Computed values

Pt₄NiAg(110) (P4/mmm), slab thickness = 3.9 Å by DFT-HSE06 → magnetic moment 0.32 μ_B/atom
MgZrPtPd (F4̄3m) by r2SCAN+D3(BJ)+SOC → electronic density of states near the Fermi level (within about 0.2 eV) 0.572 states/eV per atom, mean Fermi speed 5.383 10⁵ m/s
Ni13Al3 (Amm2), Zn substituting for Al (next to 2 Al and 10 Ni), 1 in 6 by DFT-PBEsol (remark: doubtful) → net spin magnetic moment per cell 4.734 μ_B
Fe₆CrMo₂Mn₃ (Immm) by PET-OMat-S (machine-learned potential) → S-wave velocity of the polycrystalline material 2.947 km/s, Debye temperature ΘD from the average sound velocity 428.2 K